DFT results

Compound, Case, Functional, Remark, Minimum Ru–Ru separation across the vacancy [angstrom]
Ru vacancy in a stack of amorphous HfO2 between Ru(0001) electrodes, "topmost electrode plane facing the oxide at interface 1, 1 Hf + 9 Ru ligands, Ns = 10.5×10¹³ cm⁻²", r²SCAN, one site in one model, 2.55